Simulation summary

## HCN adsorbed on Cu(111)
rev-vdW-DF2 results
nearest-neighbour N_ads–Cu_surf distance: 1.95 Å
C-H bond length of the adsorbed species: 1.07 Å
C-N bond length of the adsorbed species: 1.16 Å